First-principles data

With PBE+D3(BJ), we obtain for Cr1 S4 V1 (P2/m) (-4.5% biaxial strain in the (001) plane) a total magnetic moment per atom of 0.0 Bohr magnetons per atom.
With HSE06 hybrid DFT, we obtain for barium ferroniobate (P4/mmm) a total magnetic moment per atom of 0.5 Bohr magnetons per atom.
Calculations on sodium manganese(III) oxide (P-1) (+0.5% uniaxial strain along [001]) with vdW-DF yield a total magnetic moment per atom of 0.0 Bohr magnetons per atom.
With r2SCAN meta-GGA, we obtain for KV2MoO8 (C2/m) a total magnetic moment per atom of 0.0 Bohr magnetons per atom.